Simulation summary

orthorhombic Ca₄AlSn₃ (space group Pmm2) | DFT-r2SCAN | ħω_p (intraband, unscreened) 2.35 eV | smallest eigenvalue of the unscreened plasma frequency tensor 0.93 eV | lowest plasmon energy ħω_pl 12.04 eV | percentage of solar radiation absorbed by an opaque slab 56 % | light transmittance τ_v of a 10 nm layer 26 % | spectral width of the indefinite-permittivity range 0.56 eV
cubic Ta₂WFe (space group Fm-3m) | DFT-r2SCAN | ħω_p (intraband, unscreened) 3.89 eV | lowest plasmon energy ħω_pl 22.28 eV | percentage of solar radiation absorbed by an opaque slab 38 % | light transmittance τ_v of a 10 nm layer 11 % | average interband ε₂ between 800 and 2500 nm 48
PdPtCu4 (space group Cmcm) | DFT-r2SCAN | ħω_p (intraband, unscreened) 5.45 eV | smallest eigenvalue of the unscreened plasma frequency tensor 5.19 eV | −Re(ε)/Im(ε) at a wavelength of 633 nm 0.48 | percentage of solar radiation absorbed by an opaque slab 33 % | light transmittance τ_v of a 10 nm layer 25 % | spectral width of the indefinite-permittivity range 0.00 eV
orthorhombic LaRh (space group Cmcm) | DFT-r2SCAN | ħω_p (intraband, unscreened) 3.08 eV | smallest eigenvalue of the unscreened plasma frequency tensor 2.46 eV | lowest plasmon energy ħω_pl 10.70 eV | percentage of solar radiation absorbed by an opaque slab 42 % | light transmittance τ_v of a 10 nm layer 18 % | spectral width of the indefinite-permittivity range 0.00 eV
SrRhIrSi2 (space group I-4m2) | DFT-r2SCAN | ħω_p (intraband, unscreened) 4.19 eV | smallest eigenvalue of the unscreened plasma frequency tensor 3.68 eV | lowest plasmon energy ħω_pl 15.13 eV | percentage of solar radiation absorbed by an opaque slab 49 % | light transmittance τ_v of a 10 nm layer 35 % | spectral width of the indefinite-permittivity range 0.00 eV
orthorhombic SrCaRhCu (space group Amm2) | DFT-r2SCAN | ħω_p (intraband, unscreened) 2.21 eV | smallest eigenvalue of the unscreened plasma frequency tensor 1.98 eV | lowest plasmon energy ħω_pl 6.20 eV | −Re(ε)/Im(ε) at a wavelength of 633 nm 0.19 | percentage of solar radiation absorbed by an opaque slab 47 % | light transmittance τ_v of a 10 nm layer 37 %
triclinic Hg₂(H₂S)(SH) (space group P1) | r2SCAN+rVV10 | ħω_p (intraband, unscreened) 2.85 eV | smallest eigenvalue of the unscreened plasma frequency tensor 0.43 eV | lowest plasmon energy ħω_pl 2.00 eV | interband absorption onset energy 1.94 eV | optical transparency window width ΔE above the plasmon 0.00 eV | percentage of solar radiation absorbed by an opaque slab 66 %
tetragonal Ca₂NiCu₃Ga₄ (space group P-4m2) | DFT-r2SCAN | ħω_p (intraband, unscreened) 5.73 eV | smallest eigenvalue of the unscreened plasma frequency tensor 4.22 eV | lowest plasmon energy ħω_pl 13.29 eV | −Re(ε)/Im(ε) at a wavelength of 633 nm 0.89 | percentage of solar radiation absorbed by an opaque slab 27 % | light transmittance τ_v of a 10 nm layer 31 %
monoclinic Ti₂CuGe₂ (space group C2/m) | DFT-r2SCAN | ħω_p (intraband, unscreened) 2.89 eV | smallest eigenvalue of the unscreened plasma frequency tensor 2.55 eV | lowest plasmon energy ħω_pl 17.55 eV | percentage of solar radiation absorbed by an opaque slab 47 % | light transmittance τ_v of a 10 nm layer 26 % | spectral width of the indefinite-permittivity range 0.00 eV
Ti5Ru6Zn (space group Immm) | DFT-r2SCAN | ħω_p (intraband, unscreened) 4.05 eV | smallest eigenvalue of the unscreened plasma frequency tensor 3.64 eV | lowest plasmon energy ħω_pl 10.88 eV | percentage of solar radiation absorbed by an opaque slab 43 % | light transmittance τ_v of a 10 nm layer 11 % | spectral width of the indefinite-permittivity range 0.00 eV
orthorhombic NiIrGe₂ (space group Pmc2₁) | DFT-r2SCAN | ħω_p (intraband, unscreened) 3.53 eV | smallest eigenvalue of the unscreened plasma frequency tensor 2.76 eV | lowest plasmon energy ħω_pl 19.78 eV | percentage of solar radiation absorbed by an opaque slab 48 % | light transmittance τ_v of a 10 nm layer 24 % | spectral width of the indefinite-permittivity range 0.00 eV
orthorhombic NbRuGe (space group Pnma) | DFT-r2SCAN | ħω_p (intraband, unscreened) 3.12 eV | smallest eigenvalue of the unscreened plasma frequency tensor 2.65 eV | lowest plasmon energy ħω_pl 22.05 eV | percentage of solar radiation absorbed by an opaque slab 43 % | light transmittance τ_v of a 10 nm layer 17 % | spectral width of the indefinite-permittivity range 0.00 eV